According to DFT-PBE, orthorhombic sodium borohydride (space group Ama2) has a magnetic moment per atom of 0.00 Bohr magnetons per atom.
At the DFT-r2SCAN level, orthorhombic Ti2MnSi2 (space group Immm) shows a magnetic moment per atom of 0.00 Bohr magnetons per atom.
At the DFT-r2SCAN level, tetragonal RbNaMn2As2 (space group P4/nmm) shows a magnetic moment per atom of 0.00 Bohr magnetons per atom.
At the DFT-r2SCAN level, hexagonal Y6Pt7As5 (space group P-62m) shows a magnetic moment per atom of 0.00 Bohr magnetons per atom.
At the DFT-r2SCAN level, orthorhombic Y3Ge5 shows a magnetic moment per atom of 0.00 Bohr magnetons per atom.
At the DFT-r2SCAN level, ZrVSe4 (space group P2/m) (remark: the magnetic order is undecided) shows a magnetic moment per atom of 0.18 Bohr magnetons per atom.
According to r2SCAN+rVV10, KCuMoS4 (space group I-4) has a magnetic moment per atom of 0.00 Bohr magnetons per atom.
At the r2SCAN+U level, Mg3VO4 (space group Cmmm) shows a magnetic moment per atom of 0.00 Bohr magnetons per atom.
At the DFT-r2SCAN level, CsMnSeS (space group Immm) shows a magnetic moment per atom of 0.00 Bohr magnetons per atom.
At the r2SCAN+rVV10 level, monoclinic PdTeS (space group Pc) shows a magnetic moment per atom of 0.00 Bohr magnetons per atom.
According to DFT-PBE, tetragonal Zr4NiBi2 (space group I4/mcm) has a magnetic moment per atom of 0.00 Bohr magnetons per atom.
According to DFT-r2SCAN, trigonal NaCa2Ru3O9 (space group P-3c1) (remark: the magnetic order is undecided) has a magnetic moment per atom of 0.47 Bohr magnetons per atom.
According to r2SCAN+rVV10, trigonal SrNi2F6 (space group P-31m) has a magnetic moment per atom of 0.44 Bohr magnetons per atom.
According to DFT-r2SCAN, monoclinic Ca2CrOsO6 (space group P2_1/m) has a magnetic moment per atom of 0.00 Bohr magnetons per atom.
At the DFT-r2SCAN level, tetragonal BaMnN2 (space group I-42d) (remark: the magnetic order is undecided) shows a magnetic moment per atom of 0.75 Bohr magnetons per atom.
According to DFT-r2SCAN, monoclinic Eu2ZnH4Cl2 (space group C2) has a magnetic moment per atom of 1.56 Bohr magnetons per atom.
According to DFT-r2SCAN, orthorhombic RbBaPt4 (space group Cmmm) has a magnetic moment per atom of 0.00 Bohr magnetons per atom.
At the DFT-r2SCAN level, tetragonal lithium chlorite (space group P4_2/ncm) shows a magnetic moment per atom of 0.00 Bohr magnetons per atom.
At the r2SCAN+U level, BeMnTiO4 (space group Imma) shows a magnetic moment per atom of 0.00 Bohr magnetons per atom.
At the DFT-r2SCAN level, orthorhombic Ca2IrC2 (space group Pnma) shows a magnetic moment per atom of 0.00 Bohr magnetons per atom.
According to r2SCAN+rVV10, orthorhombic CsRuTeO6 (space group Imma) has a magnetic moment per atom of 0.00 Bohr magnetons per atom.
According to r2SCAN+rVV10, rhombohedral RbPt2S3 (space group R-3m) has a magnetic moment per atom of 0.00 Bohr magnetons per atom.
At the r2SCAN+rVV10 level, LiMnTe2 (space group P3m1) (remark: the magnetic order is undecided) shows a magnetic moment per atom of 1.04 Bohr magnetons per atom.
At the DFT-r2SCAN level, tetragonal Li3InGe2 (space group I4_1/amd) shows a magnetic moment per atom of 0.00 Bohr magnetons per atom.
According to DFT-r2SCAN, hexagonal Ru3Ir (space group P6_3/mmc) has a magnetic moment per atom of 0.00 Bohr magnetons per atom.
According to DFT-PBEsol, rhombohedral strontium hexafluorotitanate (space group R-3m) has a magnetic moment per atom of 0.00 Bohr magnetons per atom.
According to DFT-r2SCAN, Tm2Cu3Be (space group P63/mmc) (remark: 4f moments left out) has a magnetic moment per atom of 0.00 Bohr magnetons per atom.
According to r2SCAN+rVV10, PbHfF6 (space group P-6) has a magnetic moment per atom of 0.00 Bohr magnetons per atom.
According to DFT-r2SCAN, monoclinic barium pyrocarbonate (space group C2/c) has a magnetic moment per atom of 0.00 Bohr magnetons per atom.
According to r2SCAN+D4, triclinic NH2BrO4 (space group P1) has a magnetic moment per atom of 0.00 Bohr magnetons per atom.
According to DFT-r2SCAN, tetragonal Pd6In2B (space group I4/mmm) has a magnetic moment per atom of 0.00 Bohr magnetons per atom.
According to DFT-r2SCAN, triclinic Ag5Pb2O6 (space group P1) has a magnetic moment per atom of 0.00 Bohr magnetons per atom.